Calculated properties

* Li5AgCl6 (space group C2/m): PET-OMAD-S+D3(BJ) (machine-learned potential) lowest optical phonon frequency at Γ (imaginary shown as negative) 57.49 cm^-1
* SnPtS4 (space group P-3m1): PBE+D3(BJ) lowest optical phonon frequency at Γ (imaginary shown as negative) 33.98 cm^-1
* CoNiSi2Sb2 (space group R3m): MACE-MPA-0 (machine-learned potential) lowest optical phonon frequency at Γ (imaginary shown as negative) 61.38 cm^-1
* Ta2SiS (space group Amm2): PET-OMat-S (machine-learned potential) lowest optical phonon frequency at Γ (imaginary shown as negative) -70.33 cm^-1
* Zn2NBr (space group P3m1): PBE+rVV10L lowest optical phonon frequency at Γ (imaginary shown as negative) 66.43 cm^-1
* rutile tin dioxide, uniaxial strain ∥ [001]: +1.6%, transverse dimensions constant: MACE-MPA-0 (machine-learned potential) lowest optical phonon frequency at Γ (imaginary shown as negative) 122.0 cm^-1
* HfMoN2 (space group P-6m2): PET-OMat-S (machine-learned potential) lowest optical phonon frequency at Γ (imaginary shown as negative) 122.5 cm^-1
* GaAlBi2 (space group P-4m2), +3% shear strain between [100] and [001]: DFT (PBE) lowest optical phonon frequency at Γ (imaginary shown as negative) 35.22 cm^-1
* SrHfP2 (space group R-3m), under an applied pressure of 1.5 GPa: DFT (PBEsol) lowest optical phonon frequency at Γ (imaginary shown as negative) 112.0 cm^-1
* Ge3Si5 (space group Amm2), +1% biaxial strain in the (100) plane: SevenNet-0 (machine-learned potential) lowest optical phonon frequency at Γ (imaginary shown as negative) 95.58 cm^-1
* TiNb3Cu6Al2 (space group P-3m1): PET-OMat-S (machine-learned potential) lowest optical phonon frequency at Γ (imaginary shown as negative) 61.17 cm^-1
* Sc2ZnPb (space group P4/mmm), uniaxial strain ε = +3% along [100]: DFT (PBEsol) lowest optical phonon frequency at Γ (imaginary shown as negative) 87.62 cm^-1